{"compound": "amorphous In-Ga-Zn oxide (In:Ga:Zn = 2:1:2)", "system": "Zn atom (bonded to 4 O at 1.96 to 2.00 Å), defect-free, quenched sample 6", "method": "HSE06 on r2SCAN geometries", "remark": "such values missed their lab check; a learned potential made the glass", "⁶⁷Zn quadrupole coupling constant (C_Q) [MHz]": 12.0}